{"formula": "NaNpI6", "sg": "R-3", "xc": "r2SCAN+U", "abs(m_spin) on Np (SOC) [Bohr magnetons]": 2.91}
{"formula": "Ca2Ir2ZnGa3", "sg": "Cm, No. 8", "xc": "r²SCAN", "mean atomic volume [A^3/atom]": 19.3}
{"formula": "TiTa2Nb2", "sg": "C2/m, No. 12", "xc": "r²SCAN", "ωp [eV]": 5.75, "r.m.s. Fermi speed [×10⁵ m/s]": 3.77, "ρ0 × λ [×10⁻¹⁶ Ω m²]": 6.22, "lowest plasma frequency ωp [eV]": 5.60, "max. plasma freq. [eV]": 5.98, "resistivity × MFP along the best axis [×10⁻¹⁶ Ω m²]": 5.98}
{"formula": "Sc3Ni7B2", "sg": "R-3m", "xc": "r²SCAN", "Sc 3d PDOS per atom integrated over occupied states": 1.9, "mean energy of the filled scandium 3d states measured from the Fermi level [eV]": -2.48, "Ni 3d PDOS per atom integrated over occupied states": 8.8, "mean energy of the filled nickel 3d states measured from the Fermi level [eV]": -2.54, "B 2p PDOS per atom integrated over occupied states": 2.8, "mean energy of the filled boron 2p states measured from the Fermi level [eV]": -4.68}
{"formula": "Ba2ZnSi", "sg": "Amm2, No. 38", "xc": "r²SCAN", "mean atomic volume [A^3/atom]": 33.9}
{"formula": "KLa2CuS4", "sg": "Cmcm, No. 63", "xc": "r2SCAN+rVV10", "me* along a [mₑ]": 0.43, "b-axis electron effective mass [mₑ]": 0.94, "c-axis electron effective mass [mₑ]": 2.7}
{"formula": "Zr3Be2B4", "sg": "C2/m, No. 12", "xc": "r²SCAN", "avg. Bader charge (Zr) [e]": 1.63, "avg. Bader charge (Be) [e]": 1.21, "avg. Bader charge (B) [e]": -1.83}
{"formula": "Cs4RhO5", "sg": "I4, No. 79", "xc": "r²SCAN", "bulk modulus divided by modulus of rigidity": 2.13, "longitudinal acoustic velocity [km s⁻¹]": 2.91, "transverse elastic wave velocity vt [km s⁻¹]": 1.57, "average acoustic velocity [km s⁻¹]": 1.75, "Debye temperature θD [K]": 183, "minimum lattice thermal conductivity [W/m·K]": 0.42}